Simulation summary

- YZr2Ga (space group Cmcm), (110) surface, 4.2 Å film: PET-OMAD-S (machine-learned potential) surface energy 1.58 J/m²
- AlNTaTi (11-20) surface (space group P-6m2, #187), 6.0-Å-thick slab: r²SCAN surface energy 2.39 J/m²
- cubic dizirconium carbide (0 0 1) surface, 4.7-Å-thick slab: HSE (remark: doubtful: it includes the strain energy of another functional's geometry) surface energy 1.81 J/m²
- BaPPd (1 1 0) surface (space group I4$_1$md, #109), 12.4-Å-thick slab: GGA-PBEsol surface energy 0.72 J/m²
- BiInRh (1 1 0) surface (space group F-43m, #216), 11.4-Å-thick slab: r²SCAN surface energy 0.76 J/m²
- MoO$_4$Ta (1 0 0) surface (space group Cmmm, #65), 6.9-Å-thick slab: HISS (remark: doubtful: it includes the strain energy of another functional's geometry) surface energy 0.91 J/m²
- GeIrLaN (1 0 0) surface (space group P4/nmm, #129), 10.1-Å-thick slab: SevenNet-l3i5 (machine-learned potential) surface energy 1.04 J/m²
- CoPdSi$_4$ (11-20) surface (space group R-3m, #166), 5.8-Å-thick slab: r²SCAN (remark: doubtful: the cell's symmetry or starting geometry may have kept it from a lower structure) surface energy 1.49 J/m²
- Be$_2$P$_2$Sr (1 0 1) surface (space group I4/mmm, #139), 10.5-Å-thick slab: LAK (remark: doubtful: it includes the strain energy of another functional's geometry) surface energy 0.70 J/m²
- GaO$_2$V (11-20) surface (space group R-3m, #166), 6.9-Å-thick slab: r²SCAN+rVV10 surface energy 1.51 J/m²
- CoIn$_8$ (10-10) surface (space group P-62m, #189), 6.7-Å-thick slab: LDA (remark: doubtful: it includes the strain energy of another functional's geometry) surface energy 0.67 J/m²
- Sc4PdAg3 (space group P4/mmm), (110) surface, 9.4 Å film: r²SCAN surface energy 1.24 J/m²
- P$_6$Sc$_5$Zr (0 1 0) surface (space group C2/m, #12), 16.7-Å-thick slab: r²SCAN+SOC (remark: doubtful: it includes the strain energy of another functional's geometry) surface energy 1.61 J/m²
- InAs (space group P42/mnm), (001) surface, 8.6 Å film: GGA-PBEsol surface energy 0.51 J/m²; vs experimental value: InAs (F-43m): surface energy 0.43 J/m² (single crystal, (110) face, indentation)
- Br$_6$Rb$_2$W (1 1 1) surface (space group Fm-3m, #225), 6.0-Å-thick slab: GGA-PBEsol surface energy 0.08 J/m²
- BrF$_2$HgRb (1 1 0) surface (space group P2$_1$/m, #11), 11.7-Å-thick slab: HSE (remark: doubtful: it includes the strain energy of another functional's geometry) surface energy 0.09 J/m²